According to r²SCAN, Ni at the (11-22)[1-100] symmetric tilt grain boundary in hcp Ru (one solute atom per 0.95 nm²) (remark: this method missed its lab check) has a min E_seg vs. substitutional solute in bulk Ru (E_seg < 0: segregation favored) of -0.17 eV. According to r²SCAN, Cu at the Ru(0001)/TiN(111) coincidence interface with Ti-terminated TiN (most compressed Ru site, solute density 1/1.01 nm⁻², coincidence cell 16:13, twist 13.9°, ε(TiN) = 0.3%, 0.3%) (remark: not checked against measurements; an idealized interface, with no sites tried inside the TiN) has a dopant or impurity segregation energy, bulk Ru substitutional site as zero (negative if trapped) of -0.27 eV.